Calculated properties

compound, space group, functional, modulus of rigidity [GPa], Young's modulus [GPa]
Ba4In2Te2Se5, P4/mbm, r2SCAN+rVV10, 18, 46
GaTi6N4, Cmcm, r²SCAN, 132, 329
ScIrGe, Pnma, r²SCAN, 78, 202
La5ScIn6, Immm, r²SCAN, 20, 54
NiTi2O5, Cmcm, r²SCAN, 74, 196
CsPr(CO3)2, C2/c, r2SCAN+rVV10, 24, 63
ZnFeCrO4, Imma, r2SCAN+U, 77, 203
Ba2Rh2Sn, C2/c, r²SCAN, 19, 52